Task: estimate the AM05 result for Nb2TiVSe8 (C2/m).
Answer: density of states N(E) averaged over approximately E_F ± 0.4 eV 0.622 states/eV per atom, spin polarization ratio near the Fermi energy 22.69 % and maximum spin magnetic moment on a single atom 1.195 μ_B

Q: What does WC give for Co3Ru2Si10 (I4/mmm)?
A: The density of states N(E) averaged over approximately E_F ± 0.4 eV is 0.435 states/eV per atom.

Q: What does DFT (PBEsol) give for delta-molybdenum mononitride (P6_3mc) (-3% uniaxial strain along [1-100]) (remark: doubtful: the cells may differ in a second way, such as a distortion that only some of them made, so their differences needn't come from the stated change)?
A: The density of states N(E) averaged over approximately E_F ± 0.4 eV is 0.427 states/eV per atom, the energy relative to the unstrained structure is 14.57 meV/atom and the uniaxial stress (tension positive) is -15.11 GPa.

Task: estimate the r2SCAN meta-GGA result for Al4HfZrC5 (R3m) (+2% biaxial strain in the (0001) plane).
Answer: density of states N(E) averaged over approximately E_F ± 0.4 eV 0.143 states/eV per atom, energy relative to the unstrained structure 13.86 meV/atom and avg. in-plane stress (+ = tension) 9.092 GPa

Q: What does PBE+D3(BJ) give for ordered VS1.5Se0.5 (P-6m2) (-1.5% biaxial strain in the (0001) plane)?
A: The density of states N(E) averaged over approximately E_F ± 0.4 eV is 0.552 states/eV per atom, the spin polarization ratio near the Fermi energy is -14.70 %, the maximum spin magnetic moment on a single atom is 0.699 μ_B, the energy relative to the unstrained structure is 5.493 meV/atom and the avg. in-plane stress (+ = tension) is -3.164 GPa.

Q: What does PBE+D3(BJ) give for Li3Ag3F5Br (P3m1)?
A: The density of states N(E) averaged over approximately E_F ± 0.4 eV is 0.080 states/eV per atom.

Q: What does DFT (PBE) give for Sn3Sb4 (Fd-3m) (at 3 GPa)?
A: The density of states N(E) averaged over approximately E_F ± 0.4 eV is 0.630 states/eV per atom.

Q: What does r2SCAN+rVV10 give for CoAuIn2 (Cmmm) (+3% biaxial strain in the (100) plane) (remark: doubtful: the average over energy may be far from the value at the Fermi level itself, and can even change the other way)?
A: The density of states N(E) averaged over approximately E_F ± 0.4 eV is 0.404 states/eV per atom and the spin polarization ratio near the Fermi energy is -23.51 %.

Q: What does r2SCAN meta-GGA give for tungsten dioxide (WO2) (P2_1/c) (on the lattice of HfO2)?
A: The density of states N(E) averaged over approximately E_F ± 0.4 eV is 0.734 states/eV per atom.

Task: estimate the DFT-LDA result for platinum diarsenide (PtAs2) (P-3m1).
Answer: density of states N(E) averaged over approximately E_F ± 0.4 eV 0.462 states/eV per atom

Q: What does DFT (PBE) give for Hf2CN (Pm) (+3.6% shear strain between [001] and [100])?
A: The density of states N(E) averaged over approximately E_F ± 0.4 eV is 0.226 states/eV per atom, the energy relative to the unstrained structure is 9.330 meV/atom and the shear stress σ_s is 6.766 GPa.

Q: What does DFT (PBE) give for cobalt(II) selenide (CoSe) (Cmcm) (+1% biaxial strain in the (001) plane)?
A: The density of states N(E) averaged over approximately E_F ± 0.4 eV is 0.932 states/eV per atom, the maximum spin magnetic moment on a single atom is 0.889 μ_B, the energy relative to the unstrained structure is 1.240 meV/atom and the avg. in-plane stress (+ = tension) is 1.609 GPa.

Task: estimate the rev-vdW-DF2 result for K2TlInO2Se2 (Pmm2) (+3.6% shear strain between [100] and [001]).
Answer: density of states N(E) averaged over approximately E_F ± 0.4 eV 0.206 states/eV per atom

Q: What does DFT-LDA give for W2Nb2Se3Te5 (P3m1) (remark: doubtful)?
A: The density of states N(E) averaged over approximately E_F ± 0.4 eV is 0.470 states/eV per atom.

Task: estimate the DFT (PBE) result for CuMnSb (I-4m2).
Answer: density of states N(E) averaged over approximately E_F ± 0.4 eV 0.376 states/eV per atom and maximum spin magnetic moment on a single atom 3.941 μ_B
As measured, CuMnSb (cubic, F-43m) has an ordered moment of 3.9 μB (for Mn, 4.2 K).

Task: estimate the vdW-DF result for TaSi5Ge6 (P-4m2) (at 6 GPa).
Answer: density of states N(E) averaged over approximately E_F ± 0.4 eV 0.301 states/eV per atom

Q: What does DFT-LDA give for WMoIrO9 (P4mm) (remark: doubtful: the average over energy may be far from the value at the Fermi level itself, and can even change the other way)?
A: The density of states N(E) averaged over approximately E_F ± 0.4 eV is 0.309 states/eV per atom.

Q: What does DFT (PBE) give for Ta2NbN3 (Imm2)?
A: The density of states N(E) averaged over approximately E_F ± 0.4 eV is 0.078 states/eV per atom.

Q: What does r2SCAN+rVV10 give for Mg7MnAs4 (P-42m)?
A: The density of states N(E) averaged over approximately E_F ± 0.4 eV is 0.403 states/eV per atom, the spin polarization ratio near the Fermi energy is -21.90 % and the maximum spin magnetic moment on a single atom is 3.825 μ_B.

Q: What does DFT (PBEsol) give for WCo2Ni2Si7 (R3m) (-0.5% biaxial strain in the (0001) plane)?
A: The density of states N(E) averaged over approximately E_F ± 0.4 eV is 0.328 states/eV per atom, the energy relative to the unstrained structure is 0.670 meV/atom and the avg. in-plane stress (+ = tension) is -1.686 GPa.

Task: estimate the DFT (PBE) result for Sn5SbAs6 (Cm).
Answer: density of states N(E) averaged over approximately E_F ± 0.4 eV 0.396 states/eV per atom

Task: estimate the DFT (PBE) result for HfNbIr2O8 (C2/m) (-1% uniaxial strain along [001]).
Answer: density of states N(E) averaged over approximately E_F ± 0.4 eV 0.305 states/eV per atom, energy relative to the unstrained structure 0.363 meV/atom and uniaxial stress (tension positive) -0.902 GPa

Task: estimate the LAK result for ZrNb3C2N2 (P3m1).
Answer: density of states N(E) averaged over approximately E_F ± 0.4 eV 0.343 states/eV per atom

Q: What does DFT-LDA give for Pt2MnSe3 (P-3m1) (on the lattice of Pt2HgSe3)?
A: The density of states N(E) averaged over approximately E_F ± 0.4 eV is 0.383 states/eV per atom, the spin polarization ratio near the Fermi energy is -50.17 % and the maximum spin magnetic moment on a single atom is 4.178 μ_B.

Task: estimate the vdW-DF-cx result for Ti5Nb2C3N4 (R3m) (at 8 GPa).
Answer: density of states N(E) averaged over approximately E_F ± 0.4 eV 0.332 states/eV per atom

Q: What does DFT (PBEsol) give for RhCo3Ni4Al8 (P4/mmm) (+2.25% shear strain between [110] and [001])?
A: The density of states N(E) averaged over approximately E_F ± 0.4 eV is 0.505 states/eV per atom.

Task: estimate the DFT (PBEsol) result for VAl5 (R-3c) (+2% biaxial strain in the (0001) plane).
Answer: density of states N(E) averaged over approximately E_F ± 0.4 eV 0.377 states/eV per atom

Q: What does PW91 give for Nb4CP3 (P3m1)?
A: The density of states N(E) averaged over approximately E_F ± 0.4 eV is 0.493 states/eV per atom.

Task: estimate the DFT-LDA result for Ga2PCl (P3m1).
Answer: density of states N(E) averaged over approximately E_F ± 0.4 eV 0.168 states/eV per atom

Q: What does DFT-LDA give for vanadium dioxide(B) (+6.75% shear strain between [010] and [100])?
A: The density of states N(E) averaged over approximately E_F ± 0.4 eV is 0.464 states/eV per atom, the spin polarization ratio near the Fermi energy is 77.60 % and the maximum spin magnetic moment on a single atom is 1.131 μ_B.

Q: What does WC give for FeNi2O4 (Fd-3m) (+1.5% biaxial strain in the (001) plane) (remark: doubtful)?
A: The density of states N(E) averaged over approximately E_F ± 0.4 eV is 0.765 states/eV per atom, the energy relative to the unstrained structure is 1.198 meV/atom and the avg. in-plane stress (+ = tension) is 1.688 GPa.

Task: estimate the PBE+D3(BJ) result for ordered PtSSe0.5Te0.5 (Cm) (-1% uniaxial strain along [010]).
Answer: density of states N(E) averaged over approximately E_F ± 0.4 eV 0.250 states/eV per atom, energy relative to the unstrained structure 0.813 meV/atom and uniaxial stress (tension positive) -1.316 GPa